Calculated properties

DFT-r2SCAN run on tetragonal CrMn₂SbN in P4/mmm finished: resistivity–mean free path product along the worst axis = 140 ×10⁻¹⁶ Ω m²